Simulation summary

magnesium substituting for indium together with added hydrogen near the amorphous HfO₂/amorphous In₂O₃ interface, 3.0 Å into the a-In₂O₃ from interface 1
functional: DFT-r2SCAN
remark: one site in one model; shallow levels aren't counted; its depth differs with its charge
stable charge state q at E_F = E_V (amorphous In₂O₃): 2 e
equilibrium charge state at E_F = E_C in a-In₂O₃: 0.00 e